The reaction SiHCl3(g) → SiHCl2* + Cl* (dissociative adsorption; SiHCl2 goes to the Sn atom and Cl to the Si atom) at the two atoms of one dimer (bare Si and bare Sn) on H-terminated Si(001)-(2×1) except at the reaction site (2.36 nm² cell) was studied in transition-state theory on rev-vdW-DF2//r2SCAN+rVV10 (remark: r2SCAN+rVV10 missed its lab check on barriers), where its log10 k_ads→TS (k in s⁻¹) at 800 °C equals 9.4 and its log10 k_ads→TS (k in s⁻¹) at 1000 °C equals 9.8.
Within r2SCAN + transition-state theory with a kT/h prefactor, an N dangling bond (backed by two Si) near the interface of Si3N4 on Si(001) (3.3 Å into the amorphous Si3N4 from interface 1, total charge 0, reaction: N-H + H′2 → N-H′ + HH′) (remark: one path at one site in one model; not checked against measurements) is found to have a log10(k_forward [s⁻¹]), ZPE included, at 125 °C of -22.2, a log10(k_forward [s⁻¹]), ZPE included, at 400 °C of -7.7, a log10 k_−1 (k_−1 in s⁻¹, reverse step, ZPE-corrected) at 125 °C of -26.3 and a log10 k_−1 (k_−1 in s⁻¹, reverse step, ZPE-corrected) at 400 °C of -10.1.
Within B3LYP-D4/C-PCM with no outer waters, [CoCl(OH)(H2O)4]⁺ in aqueous solution (octahedral, singlet) (remark: a closed shell was kept, though an open one is lower; a species may have a lower form) is found to have a harmonic frequency of the highest-energy normal mode of 3788 1/cm.
interfacial Cl at coincident Rh(111)/Ti(0001) (most stable site, one solute atom per 1.00 nm², matched at 16:13 surface cells, rotated by 13.9°, Ti strained by 1.6% and 1.6%) was studied in r2SCAN meta-GGA (remark: an idealized interface, with no sites tried inside the Ti; a lower, rearranged form isn't counted), where its nearest Ti neighbor distance of the Cl solute equals 2.32 angstrom, its nearest Rh neighbor distance of the Cl solute equals 2.34 angstrom, its Hirshfeld magnetic moment of the Cl solute equals 0.00 μ_B and its Voronoi polyhedral volume of the Cl solute atom equals 13.9 Å³.
Within B2GP-PLYP-D3(BJ)//ωB97X-D3(BJ), the gas-phase electron-impact dissociative ionization e + V(NH2)3 → V(NH2)2⁺ + NH2 + 2e (remark: not checked against measurements) is found to have a 0 K thermochemical limit for the reaction of 10.29 eV.
Within HSE06 hybrid DFT, the Pb_Si defect in c-elemental silicon (neutral) is found to have an onsite force constant Φ_ii of the lead atom along any direction of 12.0 eV/Å².
V_O + F near the interface of a-Al2O3 on bixbyite In2O3(001) (0.0 Å into the bixbyite In2O3 from interface 1) was studied in HISS (remark: one site in one model; not checked against measurements), where its fluorine binding energy (positive when bound, relative to the free atom) for a charge-conserving reaction at q = +1 equals 7.11 eV, its binding energy with respect to free atomic fluorine (positive if bound) for E_F at the valence band edge of bixbyite-type In2O3 equals 3.83 eV, its binding energy relative to an isolated F atom with the Fermi level at midgap of bixbyite In2O3 (positive = bound) equals 5.60 eV and its fluorine binding energy referenced to the isolated atom in the n-type limit (Fermi energy at the CBM of bixbyite In2O3, positive if favorable) equals 6.11 eV.
Within rev-vdW-DF2, the bond-breaking step RhCl(CO)2* → Rh(CO)2* + Cl* on oxygen-precovered rhodium (111), 6.0 O nm⁻² (1.01 nm² cell) (remark: the barrier may be too high, as the path starts above the reactants' lowest state; the layer rearranges into a higher form than its reference, and a lower one may exist) is found to have a Rh-Cl bond length in the transition state (breaking bond) of 3.32 angstrom, a magnitude of the TS imaginary frequency with the slab atoms held fixed of 67 1/cm, a q_Bader(ads) at the TS of -0.14 e and a zero-point energy correction to the forward activation energy of -0.04 eV.
Interstitial B at the I1 stacking fault on (0001) in Ru in P63/mmc was studied in RPBE on r2SCAN geometries (remark: not checked against measurements), where its E_seg at the most favorable fault site, negative for attraction to the fault equals -0.773 eV.
Within RPBE, Si in place of Ni at the NiAl(110) / TaN(0001) (WC-type, Ta-terminated) coincidence interface (one solute atom per 1.51 nm², matched at 13:20 surface cells, rotated by 16.1°, TaN strained by 1.5% and -0.6%) (remark: not checked against measurements; an idealized interface, with no sites tried inside the TaN) is found to have an E_seg,min (from a substitutional site in bulk NiAl, negative if bound) of -1.35 eV.
An O atom (bonded to 3 In; 2.97 Å from the defect) at interstitial H (charge -1; as a hydroxyl; nearest metals In at 2.6 Å, In at 2.6 Å, In at 2.7 Å, Ga at 2.8 Å and In at 2.8 Å) in amorphous In-Ga-Zn oxide (In:Ga:Zn = 2:2:1) was studied in r2SCAN meta-GGA (remark: not checked against measurements; a learned potential made the glass; it may ionize in a larger cell; metals trap two of the electrons, and in HSE06 such forms are almost never as stable as charge +1; without the cell's charged background, about 0.2 eV higher per unit of positive charge; with the core hole its sign may differ), where its O 1s binding energy shift without final-state effects, relative to the O average in the defect-free film equals -0.27 eV and its initial-state O 1s core-level binding energy shift relative to the same atom in the defect-free structure equals -0.04 eV.
Within r2SCAN+rVV10, SiH3 on clean Cu(111) (coverage 1.14 per nm², intact) (remark: this method missed its lab check) is found to have an adsorption energy E_ads (negative = exothermic) of -2.43 eV.
Within r2SCAN+rVV10, the reaction Si-O + H2 → Si-H + H-O of one molecule with one Si-O bond in amorphous SiOCN network in which 11% of the atoms are hydrogen (simulation cell Si40O40N18C10H14) (at one 1.68 Å bond picked for a low transition state, with the attacked Si bonded to 2 O, 1 N and 1 C, and the leaving O to 2 Si at an angle of 153° to the bond) (remark: not checked against measurements; the glass is a bond-switching model) is found to have a pre-reactive complex energy relative to the separated reactants (free molecule and empty glass) of -0.13 eV.
Pd3Pb2As in Cmc21 (r2SCAN structure, axes c < b < a) was studied in r2SCAN with spin–orbit coupling + Boltzmann transport with a constant mean free path (remark: the same calculation in r2SCAN missed its lab check), where its normal Hall coefficient at 295 K (low field along a, negative for n-type conduction) equals -5.36 ×10⁻¹⁰ m³/C, its ordinary Hall coefficient R_0 at 295 K in a weak field parallel to b (negative for electron-like carriers) equals -2.92 ×10⁻¹⁰ m³/C, its ordinary weak-field Hall coefficient at 295 K with the field along the c axis (negative for electron-like carriers) equals -4.79 ×10⁻¹⁰ m³/C and its 295 K ordinary Hall coeff. (low field, avg. over directions, − for electrons, + for holes) equals -4.36 ×10⁻¹⁰ m³/C.
Within r2SCAN meta-GGA, AsCNb2 MAX phase in P6_3/mmc (r2SCAN structure) is found to have a ballistic conductance per unit area across the (0001) plane of 0.644 ×10¹⁵ S/m², a ballistic conductance per unit area across the (10-10) plane of 0.556 ×10¹⁵ S/m², a ballistic conductance per unit area across the (11-20) plane of 0.558 ×10¹⁵ S/m² and a ballistic conductance per unit area across the (10-11) plane of 0.566 ×10¹⁵ S/m².
Within r2SCAN ΔSCF on r2SCAN+rVV10 geometries, an N atom (bonded to H, N and C; donating an H bond to O) of intact adsorbed benzotriazole on (2×2) phase of fcc-site O on Ir(111) at 1/4 ML coverage (coverage 0.98 per nm²) (remark: its lab check passed, but had no case like this) is found to have a N 1s core-level binding energy (CLBE, Fermi-level reference, aligned to one measured peak) of 400.42 eV.
a free-standing (101) film of 12 cation layers cut from polar orthorhombic (Pca21) ZrO2 (polar axis c, with 1 × (F⁻ added on the positive face and O replaced by F on the negative face) per 37 Å² cell) was studied in LDA on r2SCAN+rVV10 geometries (remark: not checked against measurements; rough, as the bare film leaves this phase), where its ΔE per added surface charge pair vs. the bare slab (HF consumed, H2O released, ΔE < 0 is favorable) equals -3.671 eV.
Within r2SCAN ΔSCF on r2SCAN+rVV10 geometries, a surface Mo atom (bonded to H and 10 Mo; level with the adsorbate-free surface's top heavy atom) beside reacted AlHMe2 (split into CH3Al (on Mo), H (on Mo) and CH3 (on Mo)) on bare Mo(110) surface (coverage 0.89 per nm²) (remark: its lab check passed, but had no case like this; other products may be lower) is found to have a Mo 3d5/2 core-level binding energy (CLBE, Fermi-level reference, aligned to one measured peak) of 227.75 eV, a binding energy offset of the molybdenum 3d5/2 photoemission peak from the substrate's own peak of -0.14 eV, a Mo 3d5/2 XPS shift due to initial-state effects, measured from the substrate's own peak of -0.01 eV and a core-hole screening contribution to the Mo 3d5/2 BE shift relative to the substrate signal of -0.13 eV.
Within PBEsol on r2SCAN geometries, Si migration by the vacancy mechanism in Ti2N in P42/mnm (on Ti's site, paired with a vacancy of Ti) (remark: the same calculation in r2SCAN missed its lab check) is found to have an activation energy of diffusion at a fixed vacancy concentration of 1.76 eV.
Within PBEsol on rescaled r2SCAN geometries, an added chlorine atom in amorphous Ti42Si8N50 (in one cell, at the most stable site, with nearby atoms Si 2.16, Ti 2.55, Ti 3.09 Å away, without zero-point energy) (remark: not checked against measurements; the glass itself settled at a site, which makes this unsure; a site's energy may be too low, if the glass itself settled; a most stable site has a host atom moved to another place, and a lower one may have been missed; a learned potential made the glass) is found to have a solution energy E_s per dissolved atom at the energetically preferred site, from Cl2 gas of -2.15 eV.
GaN (gallium mononitride) in P6_3mc (wurtzite structure, in biaxial tension in (11-20), equal strains in the plane, free along its normal) was studied in r2SCAN meta-GGA (remark: past the first instability in r2SCAN), where its lowest normal-mode frequency of a small supercell at biaxial strain ε = 14% (centre-of-mass translations omitted, negative for an unstable mode) equals 2.81 THz.
Within r2SCAN meta-GGA, F on O's site in amorphous In-Ga-Zn oxide (In:Ga:Zn = 2:1:2) (at an O site originally bonded to Ga at 1.78 Å, Ga at 1.91 Å, In at 2.15 Å, Fermi level at the conduction band minimum, against ½F2 and ½O2) (remark: a learned potential made the glass; not checked against measurements; one site in one model; in a larger cell the conduction band may take its electrons) is found to have a ΔE_f (charge -1) of 1.41 eV.
An O atom (neighbours Ga at 1.86 Å (which has 4 O), Zn at 1.97 Å (4 O), In at 2.14 Å (5 O); 2.59 Å from the defect) at an O vacancy holding two H (charge 0; as two H on metals; the missing O was bonded to 1 In, 1 Ga and 2 Zn; nearest metals Zn at 1.7 Å, Ga at 1.9 Å, Zn at 2.3 Å, In at 2.4 Å and Zn at 3.5 Å) in In-Ga-Zn oxide (amorphous, 1:3:2 metal atomic ratio) was studied in r2SCAN meta-GGA (remark: such values missed their lab check; a learned potential made the glass), where its ¹⁷O C_Q equals 5.46 MHz and its η_Q equals 0.73.
The reaction Si-H + CH3OH → Si-OCH3 + H2 of one molecule with one Si-H bond in Si44N62H26 model of a-SiN:H with 20% hydrogen content (at one 1.49 Å bond picked for a low product, with the attacked Si bonded to 1 H and 3 N, and the leaving H to 1 Si) was studied in PBE0-D3(BJ) on r2SCAN+rVV10 geometries (remark: barely checked against measurements; the glass is a bond-switching model; probably about 0.2 eV too low, to judge by coupled cluster on molecules), where its saddle-point energy (isolated molecule + pristine glass taken as zero) equals 1.37 eV and its energy barrier relative to the most stable pre-reaction complex at the bond equals 2.11 eV.
gas-phase ligand exchange between BCl3 and SiH4 to form BHCl2 and SiH3Cl was studied in PBE0-D3(BJ)//ωB97X-D3(BJ) (remark: not checked against measurements), where its ΔH‡ (298 K, singlet path, vs. separated reactants) equals 84.5 kJ mol⁻¹.
Within transition-state theory on ωB97M-V//r2SCAN+rVV10, the reaction O-H* + AlMe2(OiPr) → O-AlMe(OiPr)* + CH4 (AlMe2(OiPr) = isopropoxodimethylaluminium) on amorphous SiO2 surface with an OH density of 4.1 nm⁻² (1.45 nm² cell, gas at 10 Pa) (remark: r2SCAN+rVV10 missed its lab check on sticking probabilities; one patch of a glass that a learned potential made; the adsorbed and transition states count from slightly different forms of the surface; the slab has a lower form; with estimated vibrations) is found to have a log10 of the site-normalized net reaction rate in s⁻¹ at 150 °C, with competing channels neglected of 3.0, a log10 of the site-normalized net reaction rate in s⁻¹ at 250 °C, with competing channels neglected of 4.2, a log10 of the site-normalized net reaction rate in s⁻¹ at 350 °C, with competing channels neglected of 3.6 and a log10 of the site-normalized net reaction rate in s⁻¹ at 450 °C, with competing channels neglected of 2.7.
Within B3LYP-D4/C-PCM, the second intermediate in the aqueous cleavage of the Si-N bond of Si(NH2)F2-N(SiH3)2 (a cluster model of silicon nitride) by HF2⁻ (3 further explicit waters, etchant at 1 mol/L, associative path; at this point: adduct) is found to have an interatomic distance r(Si-N) for the bond to the departing group of 1.728 angstrom.
Within r2SCAN meta-GGA, the B_Ga defect in ZnInGaO4 (IGZO) in R3m is found to have a Bader charge of the B atom in charge state +2 of 2.43 e and a Bader charge of the B atom in charge state 0 of 2.41 e.
Within r2SCAN meta-GGA, an O atom (bonded to 2 In, 1 Ga and 1 Zn; 2.72 Å from the defect) at an O vacancy holding two H (charge 0; as two H on metals; the missing O was bonded to 3 In and 1 Zn; nearest metals Zn at 2.1 Å, In at 2.2 Å, In at 2.3 Å, In at 2.5 Å and Zn at 3.1 Å) in In-Ga-Zn oxide (amorphous, 4:2:3 metal atomic ratio) (remark: such values missed their lab check; a learned potential made the glass) is found to have a ¹⁷O C_Q of -2.02 MHz and a η_Q of 0.62.
B-doped wurtzite AlN with B on 16.7% of cation sites, filling adjacent (0001) planes one after another (stress-free, Al40B8N48 cell) was studied in DFT (PBEsol) (remark: the same calculation in r2SCAN+rVV10 missed its lab check), where its piezoelectric coupling coefficient k_t^2 equals 7.9 %.
Within transition-state theory on HSE06-D3(BJ)//r2SCAN+rVV10, the reaction O-H* + Hf(MeCp)2Me(OMe) → O-Hf(MeCp)2Me* + MeOH (Hf(MeCp)2Me(OMe) = methoxo(methyl)bis(methylcyclopentadienyl)hafnium) at a full inhibitor layer of trimethoxy(propyl)silane (bound by Si(nPr)(OMe)3 + H* → SiC5H13O2* + CH4O; 2.5 per nm²) on amorphous HfO2 with 6.7 OH per nm² (1.19 nm² cell, gas at 10 Pa) (remark: not checked against measurements; a structure isn't fully relaxed; from a constrained structure, not a true saddle; one patch of a glass that a learned potential made; the final products' energy is unknown; with estimated vibrations) is found to have a log10 of the site-normalized net reaction rate in s⁻¹ at 150 °C, with competing channels neglected of -50.8, a log10 of the site-normalized net reaction rate in s⁻¹ at 250 °C, with competing channels neglected of -41.9 and a log10 of the site-normalized net reaction rate in s⁻¹ at 350 °C, with competing channels neglected of -35.8.
Within HSE06 hybrid DFT, substitutional Pb on the S site in freestanding 2H-WS2 monolayer is found to have a preferred charge state when the Fermi level lies at the middle of the band gap of 0.00 e, a most positive stable charge state of 1 e and a most negative thermodynamically stable charge of -1 e.